Simulation summary

When a complex of Mg substituting for Al and Mg substituting for Al in AlN (charge -1, spin 1/2, about Cs symmetry, nucleus: Mg with 4 N at 2.00 to 2.07 Å, part of the defect, 2.07 Å from the atom with the most spin) is calculated with r2SCAN on HSE06 geometries, the CQ(²⁵Mg) is 9.20 MHz and the N↑ − N↓ in the atom's Voronoi cell is 0.008 electrons.
When Ge substituting for Mg in MgO (charge +1, spin 1/2, about Oh symmetry, nucleus: Mg with 6 O at 2.07 to 2.15 Å, 4.24 Å from the atom with the most spin, mean of 6 alike) is calculated with r2SCAN on HSE06 geometries (remark: this charge is never the stable one), the CQ(²⁵Mg) is 2.06 MHz and the N↑ − N↓ in the atom's Voronoi cell is 0.009 electrons.
We ran DD-PBE0 on HSE06 geometries on a complex of Mg substituting for Hf and Ti substituting for Hf in ordered Hf0.5Zr0.5O2 (Pc) (polar orthorhombic phase, Hf and Zr in alternate (001) planes, charge -1, spin 1/2, about C1 symmetry, nucleus: Mg with 6 O at 2.08 to 2.34 Å, part of the defect, 2.1 Å from the atom with the most spin) (remark: this charge is never the stable one) and found that its CQ(²⁵Mg) is 4.62 MHz and its N↑ − N↓ in the atom's Voronoi cell is -0.004 electrons.
When a complex of Mg substituting for B and Mg substituting for B in BN (F-43m) (charge -1, spin 1/2, about C2v symmetry, nucleus: Mg with 4 N at 1.82 to 1.86 Å, part of the defect, 1.86 Å from the atom with the most spin, mean of 2 alike) is calculated with r2SCAN on HSE06 geometries, the CQ(²⁵Mg) is 16.1 MHz and the N↑ − N↓ in the atom's Voronoi cell is 0.015 electrons.
When a complex of Mg substituting for Si and Sc substituting for Si in 4H-CSi (4H polytype, charge +1, spin 2, on the hexagonal site of Si and the quasi-cubic site of Si, about Cs symmetry, nucleus: Mg with 4 C at 2.09 to 2.15 Å, part of the defect, 5.08 Å from the atom with the most spin) is calculated with PBEsol on HSE06 geometries (remark: the ground state is unsure; not a gapped ground state in this method), the CQ(²⁵Mg) is 0.12 MHz and the N↑ − N↓ in the atom's Voronoi cell is 0.131 electrons.